Computed values

zinc-blende InP (space group F-43m), P on In's site next to interstitial H, charge +1, C3v symmetry, local vibrational mode: the 6th highest of 9 found about its light atoms, mostly of atoms other than the defect's H and P, 2-fold degenerate, in a phonon gap / DFT-r2SCAN (remark: its lab check passed, but had no case like this; further local modes may be missing) / harmonic wavenumber: 280 cm-1
SiO2(101) (α-cristobalite, 4.9 single silanols/nm²), band of the O-H stretch of weakly hydrogen-bonded OH bonded to Mg and Si (one mode per cell) at the reacting site after the step Mg-O-H* + Hf(NMe2)4 → Mg-O-Hf(NMe2)3* + HNMe2 (earlier: MgCp2 binds at O-H and loses Cp as CpH, then H2O replaces the grafted group's Cp with OH, releasing CpH), A_cell = 1.6 nm² / DFT-PBEsol (remark: such values missed their lab check in r2SCAN+rVV10; the product may have lower forms) / harmonic wavenumber: 3453 cm-1
amorphous InGaZnO4 surface model (OH coverage = 6.9 nm⁻²), band of the Ga-O stretch of O bonded to Ga and Si (mixed with the antisymmetric Si-Cl stretch of Cl bonded to Si; one mode per cell) at the reacting site before the step O-Si(SiCl3)Cl2* + H2O → O-Si(SiCl3)Cl(OH)* + HCl (earlier: Si2Cl6 binds at O-H and loses Cl as HCl; SiCl3 = trichlorosilyl), A_cell = 1.2 nm² / rev-vdW-DF2 (remark: such values missed their lab check in r2SCAN+rVV10; one small patch, and a learned potential made the glass) / harmonic wavenumber: 559 cm-1
hydroxylated monoclinic HfO2(001) slab carrying 7.6 bridging OH groups per square nanometer, band of the O-H stretch of OH bonded to two Hf (the higher in wavenumber of 2 such; one mode per cell) at the reacting site after the step O-H* + O-MoO2Cl* → (O)2MoO2* + HCl (earlier: MoO2Cl2 binds at O-H and loses Cl as HCl), A_cell = 1.1 nm² / r2SCAN+rVV10 (remark: such values missed their lab check in r2SCAN+rVV10; the product may have lower forms) / harmonic wavenumber: 3843 cm-1 / anharmonic wavenumber (Morse estimate): 3657 cm-1 / harmonic wavenumber with D in place of H: 2797 cm-1
cubic Y2O3, silicon atom occupying an yttrium lattice site, charge +2, C1 but nearly C2 symmetry, local vibrational mode: the 3rd highest of 4 / PBEsol at r2SCAN's lattice (remark: its lab check passed, but had no case like this) / harmonic wavenumber: 729 cm-1
wurtzite ZnO (space group P63mc), defect pair of a tin atom occupying a zinc lattice site and a silicon atom occupying a zinc lattice site, charge +2, Cs symmetry, local vibrational mode: the 2nd highest of 6 / PBEsol at r2SCAN's lattice (remark: its lab check passed, but had no case like this) / harmonic wavenumber: 825 cm-1
bare AlN(10-10), band of the torsion of CH3 bonded to N (mixed with the motion of the slab's own bonds; 5 modes per cell) at the reacting site after the step Hf(NMe2)4 → Hf(NMe2)3* + NMe2*, 0.9 nm² cell / rev-vdW-DF2 (remark: the product may have lower forms; less sure, as it couples to atoms that were held) / harmonic wavenumber (intensity-weighted mean): 320 cm-1
wurtzite GaN (space group P63mc), B on Ga's site next to a vacancy of N, charge +1, C3v symmetry, local vibrational mode: the 3rd highest of 5, mostly of atoms other than the defect's B, 2-fold degenerate, in a phonon gap / RPBE at r2SCAN's lattice (remark: its lab check passed, but had no case like this) / harmonic wavenumber: 471 cm-1
β-Si3N4(0001) with NH2 and NH coverages of 6.0 and 6.0 nm⁻², band of the wag of NH2 bonded to Hf and Si (the 3rd highest in wavenumber of 3 such; one mode per cell) at the reacting site after the step N-HfCl3* + N2H4 → N-HfCl2(NHNH2)* + HCl (earlier: HfCl4 binds at N-H and loses Cl as HCl), A_cell = 1.5 nm² / DFT-PBEsol (remark: such values missed their lab check in r2SCAN+rVV10; the product may have lower forms; less sure, as it couples to atoms that were held) / harmonic wavenumber: 719 cm-1
bare molybdenum (110) substrate, band of the antisymmetric W-F stretch of F bonded to Mo and W (2 modes per cell) at the reacting site before the step WF5* → WF4* + F* (earlier: WF6 dissociates at its bond to F), A_cell = 1.1 nm² / r2SCAN+rVV10 (remark: such values missed their lab check in r2SCAN+rVV10) / harmonic wavenumber (intensity-weighted mean): 508 cm-1
otherwise H-passivated (110) surface of Si, band of the antisymmetric Ge-H stretch of GeH3 bonded to Ge (2 modes per cell) at the reacting site after the step Ge2H6(g) → GeH3* + GeH3* (at two bonded surface atoms (bare Ge and bare Ge)), A_cell = 1.3 nm² / DFT-PBEsol (remark: the product may have lower forms) / harmonic wavenumber (intensity-weighted mean): 2072 cm-1
HfSiO4 (space group I41/amd), defect pair of a phosphorus atom occupying a silicon lattice site and a fluorine atom occupying an oxygen lattice site, charge -4, C1 symmetry, local vibrational mode: the 3rd highest of 3, mostly of atoms other than the defect's P and F, in a phonon gap / RPBE at r2SCAN's lattice (remark: its lab check passed, but had no case like this; may lie within the host's longitudinal optical band) / harmonic wavenumber: 686 cm-1
hydroxylated monoclinic ZrO2(-111), with 4.5 bridging OH per nm², band of the Hf-O stretch of O bonded to Hf and three Zr (mixed with the Zr-O stretch of O bonded to Hf and three Zr; Hf-O stretch of OH bonded to Hf and two Zr; one mode per cell) at the reacting site after the step O-HfCl3* + H2O → O-HfCl2(OH)* + HCl (earlier: HfCl4 binds at O-H and loses Cl as HCl), 1.3 nm² cell / r2SCAN+rVV10 (remark: such values missed their lab check in r2SCAN+rVV10; the product may have lower forms; less sure, as it couples to atoms that were held) / harmonic wavenumber: 501 cm-1 / harmonic wavenumber with D in place of H: 501 cm-1
Ge-I, defect pair of a fluorine interstitial defect and carbon at a substitutional site, at the measured lattice, charge +1, Cs symmetry, local vibrational mode: the 2nd highest of 4 / DFT-PBEsol / harmonic wavenumber (64-site cell, one k-point): 534 cm-1
bare W(110), band of the Mo-Cl stretch of Cl bonded to Mo (one mode per cell) at the reacting site after the step MoO2Cl2 → MoO2Cl* + Cl*, 1.1 nm² cell / rev-vdW-DF2 (remark: such values missed their lab check in r2SCAN+rVV10; the product may have lower forms) / harmonic wavenumber: 368 cm-1
bare ruthenium (0001) substrate, band of the antisymmetric Ru-N stretch of N bonded to two C and two Ru (mixed with the skeletal bend at N bonded to two C and two Ru; one mode per cell) at the reacting site after the step NMe2* → MeN=CH2* + H* (earlier: NMe2 is adsorbed alone), A_cell = 1.0 nm² / rev-vdW-DF2 (remark: such values missed their lab check in r2SCAN+rVV10; the product may have lower forms) / harmonic wavenumber: 380 cm-1
zircon (ZrSiO4), defect pair of a vacancy on the zirconium sublattice and a phosphorus atom occupying a silicon lattice site, charge -1, C1 symmetry, local vibrational mode: the 2nd highest of 3 found about its light atoms, mainly a stretch of Si-O, in a phonon gap / DFT-r2SCAN (remark: its lab check passed, but had no case like this) / harmonic wavenumber: 771 cm-1 / harmonic wavenumber (¹⁸O in place of ¹⁶O at the defect's O): 746 cm-1 / harmonic wavenumber (³⁰Si in place of ²⁸Si at a Si 1.71 Å from the defect's O): 764 cm-1
zinc-blende GaAs (space group F-43m), Ga on As's site next to O on As's site, charge +1, C1 symmetry, local vibrational mode: the highest of 2 / RPBE at r2SCAN's lattice (remark: the ground state's spin is unsure; the cell may be too small) / harmonic wavenumber (64-site cell, one k-point): 426 cm-1
fluorite CaF2, defect pair of a hydrogen interstitial defect and an yttrium atom occupying a calcium lattice site, charge 0, C4v symmetry, local vibrational mode: the 3rd highest of 3, mostly of atoms other than the defect's H / HSE06 at r2SCAN's lattice (remark: may lie within the host's longitudinal optical band) / harmonic wavenumber: 454 cm-1
clean Si0.25Ge0.75(001)-(2×1) surface, band of the antisymmetric P-H stretch of PH2 bonded to Si (one mode per cell) at the reacting site after the step PH3(g) → PH2* + H* (at the two atoms of one dimer (bare Si and bare Si)), A_cell = 2.5 nm² / r2SCAN+rVV10 (remark: the product may have lower forms) / harmonic wavenumber: 2360 cm-1 / anharmonic wavenumber (Morse estimate): 2267 cm-1 / harmonic wavenumber with D in place of H: 1696 cm-1
sphalerite-type ZnS(110) with a 2:1 mix of molecular and dissociated (SH + H) H2S, totaling one molecule per surface Zn, band of the bend of SH bonded to Hf and Zn (the 3rd highest in wavenumber of 4 such; one mode per cell) at the reacting site after the step S-H* + HfCl4 → S-HfCl3* + HCl, A_cell = 1.2 nm² / rev-vdW-DF2 (remark: the product may have lower forms) / harmonic wavenumber: 416 cm-1
quartz-type GeO2, defect pair of a silicon atom occupying a germanium lattice site and a silicon atom occupying a germanium lattice site, charge 0, C1 symmetry, local vibrational mode: the 3rd highest of 16 / HSE06 at r2SCAN's lattice (remark: its lab check passed, but had no case like this; may lie within the host's longitudinal optical band) / harmonic wavenumber: 1055 cm-1
bare gold (111) substrate, band of the symmetric Si-C stretch of CH3 bonded to Si (one mode per cell) at the reacting site after the step SiMe3(NMe2) → SiMe3* + NMe2*, A_cell = 1.2 nm² / DFT-PBEsol (remark: such values missed their lab check in r2SCAN+rVV10; the real surface's full reconstruction is left out; the product may have lower forms) / harmonic wavenumber: 608 cm-1
4H-SiC(0001):OH (1 OH per top Si), band of the rock of CH3 bonded to Si (mixed with the Si-O stretch of OH bonded to Si; the highest in wavenumber of 3 such; 3 modes per cell) at the reacting site after the step O-H* + SiMe3(NMe2) → O-SiMe3* + HNMe2, A_cell = 1.0 nm² / DFT-PBEsol (remark: an idealized termination; the product may have lower forms) / harmonic wavenumber (intensity-weighted mean): 819 cm-1